First-principles data

r2SCAN predicts that Ba3V2Se8 (space group I-43d) has a D_calc of 4.47 g cm⁻³, a formation energy with respect to competing phases of -5 meV per atom and an atomization energy per atom of 4.26 eV atom⁻¹. r2SCAN predicts that the (111) surface of Li2CaO (space group P4/nmm) has an E_surf of 0.59 J/m^2. r2SCAN gives Ca2PbTi2Ta2O12 (space group P1) a bulk modulus B of 145 GPa. PBEsol gives the Hf-Nb-Sn compound HfNb2Sn (space group P42/mmc) a net magnetic moment μ of 0.00 Bohr magnetons per atom. perturbation theory (r2SCAN) predicts that sodium copper titanium selenide (NaCu3TiSe4) (space group P-43m) (temperature: 300, bands: hse06, carriers: electrons, doping: 19) has a high-frequency dielectric constant used as input to AMSET of 6.3. r2SCAN gives ordered Ta0.5Nb0.5C (space group R-3m) a net magnetic moment μ of 0.00 Bohr magnetons per atom. r2SCAN+D4 predicts that platinum silver hydride (PtAg2H2) (space group Cmcm) has a shear modulus G of 15 GPa and a Young's modulus of 41 GPa. r2SCAN predicts that the Co-Ni-Be compound CoNiBe2 (space group I4/mmm) has a formation enthalpy of -0.35 eV atom⁻¹. r2SCAN with the gap of HSE06, with independent particles gives wurtzite-derived Mg2SbN3 (space group Cmc21) (gap: HSE06, wavelength: 193, period: 100, width: 30, height: 150) a film refractive index at 193 nm of 2.71 and a thin-film extinction coefficient (k) at λ = 193 nm of 0.96. r2SCAN gives actinium mononitride (AcN) (space group P63mc) a net magnetic moment μ of 0.00 Bohr magnetons per atom. r2SCAN+U predicts that nickel oxide (Ni3O4) (space group Cmmm) has a thermal-conductivity-weighted median phonon mean free path Λ_50 at 300 K (Boltzmann transport, r2SCAN with Hubbard U) of 59.2 nm, a four-phonon contribution to the total scattering rate of heat-carrying phonons at 300 K (BTE, r2SCAN+U) of 3.5 % and a r2SCAN+U isotope effect P = κ_pure/κ_nat − 1 on the lattice thermal conductivity at 300 K of 4.0 %. AMSET (on r2SCAN's bands) predicts that ceric molybdate (CeMo2O8) (space group P-3m1) has a photodiode electron mobility μ_n of 0.0 cm² V⁻¹ s⁻¹ and a μ_p in the photodiode of 8.0 cm² V⁻¹ s⁻¹. PBEsol gives the (201) surface of BaAg9 (space group C2/m) an electron work function of 3.12 eV. r2SCAN gives the (10-12) facet of Ca3Mg6Ge2Si3 (space group P63/m) an E_surf of 0.96 J/m^2. r2SCAN+rVV10 gives ordered LiW2O4I1.5Br3.5 (space group P-1) a D_calc of 5.51 g cm⁻³, a formation energy with respect to competing phases of 12 meV per atom and an atomization energy per atom of 4.61 eV atom⁻¹. HSE06 predicts that gadolinium gold oxide (GdAuO3) (space group Pbcm) has a calculated band gap of 3.67 eV. In the lab, Ta2N (hexagonal, P63/mmc) shows a resistivity of 263 μΩ cm. the Boltzmann equation for a metal (on r2SCAN's electron-phonon coupling, with PBEsol's spin-orbit correction) gives Ta2N (space group P-31m) (spin-orbit: if heavy) an intrinsic (phonon-limited) resistivity ρ at 300 K of 32.83 μΩ-cm, an electrical resistivity due to phonon scattering at 300 K in the direction of highest conductivity (r²SCAN plus any spin-orbit coupling correction) of 20.62 μΩ-cm, a resistivity along the most resistive direction divided by that along the least resistive (r²SCAN, any spin-orbit correction included) of 2.26, an electron MFP at 300 K (r²SCAN, incl. SOC correction if any) of 5.4 nm, a Drude relaxation time at 300 K (r2SCAN, with any spin-orbit correction) of 9.9 fs and a line resistivity at 8 nm linewidth and 300 K (square cross-section, r2SCAN with any spin-orbit coupling correction) of 29.3 μΩ-cm. HSE06, without spin-orbit coupling predicts that tetragonal SiS2 (space group I-42d) has a calculated bandgap of the photodiode absorber of 4.28 eV. r2SCAN predicts that YbRuSi3 (space group I4mm) has a bulk modulus B of 120 GPa. r2SCAN gives barium gadolinium tungsten oxide (Ba6Gd2W3O18) (space group R-3) (remark: the magnetic order is undecided) a net magnetic moment μ of 0.48 Bohr magnetons per atom. HSE06 gives Mg3CdSb8 (space group C222) a calculated band gap of 1.25 eV. HSE06 gives BiAsSe2S (space group R3m) a calculated E_g (direct) of 0.57 eV. r2SCAN gives calcium titanium nitride (Ca3Ti4N7) (space group C2/m) a net magnetic moment μ of 0.00 Bohr magnetons per atom. HSE06 gives potassium tin bromide (KSn2Br5) (space group I4/mcm) (carriers: holes) a minimum effective mass of holes over all directions at the HSE06 level of 1.44 m₀, a m_h* in the heaviest direction (HSE06) of 1.90 m₀, a hole density-of-states effective mass (HSE06) of 3.89 m₀, an assured m*_DOS,h (HSE06) of 3.89 m₀, a hole Fermi surface complexity factor (HSE06) of 3.4 and an assured hole Fermi surface complexity factor (HSE06) of 3.4.